Crystal	Method	Remark	Result
InAlSb (In fraction 0.0625)/InAsSb (Sb fraction 0.0625) interface, pseudomorphic on GaSb(001)	HSE06 + SOC	-	electron barrier from the first layer into the second -1.385 eV; hole barrier from the first layer into the second 0.191 eV; calculated first layer's gap 1.402 eV; calculated second layer's gap 0.208 eV
BaZr₀.₂₅Ti₀.₇₅O₃/KNbO₃ interface, pseudomorphic on KNbO₃(001)	a dielectric-dependent hybrid + SOC	this method failed a lab check: barrier for electrons	electron barrier from the first layer into the second -0.575 eV
KNbO₃/KTa₀.₇₅Nb₀.₂₅O₃ interface, pseudomorphic on La₀.₅Bi₀.₅Sc₀.₇₅In₀.₂₅O₃(001)	a dielectric-dependent hybrid + SOC	this method failed a lab check: barrier for electrons	electron barrier from the first layer into the second 0.393 eV
In₀.₂₅Al₀.₇₅As₀.₃₇₅P₀.₆₂₅/Ge interface, pseudomorphic on GaAs(110)	HSE06 + SOC	this method failed a lab check: barrier for electrons	electron barrier from the first layer into the second -0.012 eV